Calculated properties

Crystal & Symmetry & Functional & Average electron effective mass [m_0] \\
\hline
In2Ga2BAs5 & I-4m2 & HISS & 0.10 \\